{"compound": "Ca₂BiTaO₆", "space_group": "#12", "method": "DFT (r2SCAN)", "shortest distance from Bi to another atom [Å]": 2.317}